{"formula": "Ba2LiO3", "sg": "Immm", "xc": "GAM", "near-Fermi-level density of states (DOS, window half-width ≈ 0.2 eV) [states/eV per atom]": 1.548}
{"formula": "NbMoVC₃", "sg": "Imm2", "xc": "DFT (LDA)", "near-Fermi-level density of states (DOS, window half-width ≈ 0.2 eV) [states/eV per atom]": 0.546}
{"formula": "NbW₂", "sg": "Cmmm", "xc": "DFT-PBEsol", "near-Fermi-level density of states (DOS, window half-width ≈ 0.2 eV) [states/eV per atom]": 0.441}
{"formula": "Zn₂AuCaGe", "sg": "I4mm", "xc": "optB88-vdW", "near-Fermi-level density of states (DOS, window half-width ≈ 0.2 eV) [states/eV per atom]": 0.347}
{"formula": "AlIrMoW", "sg": "Pmmm", "xc": "r2SCAN+SOC", "near-Fermi-level density of states (DOS, window half-width ≈ 0.2 eV) [states/eV per atom]": 0.444}
{"formula": "Pb₄NiIr", "sg": "P4/mmm", "xc": "HISS", "near-Fermi-level density of states (DOS, window half-width ≈ 0.2 eV) [states/eV per atom]": 0.359}
{"formula": "ordered W₀.₇₅Mo₀.₂₅", "sg": "Cmmm", "case": "on the lattice of W3Cr", "xc": "DFT-PBEsol", "near-Fermi-level density of states (DOS, window half-width ≈ 0.2 eV) [states/eV per atom]": 0.497, "average Fermi velocity [10⁵ m/s]": 7.798}
{"formula": "CaIr2As2", "sg": "I4/mmm", "xc": "DFT-HSE06", "near-Fermi-level density of states (DOS, window half-width ≈ 0.2 eV) [states/eV per atom]": 0.313}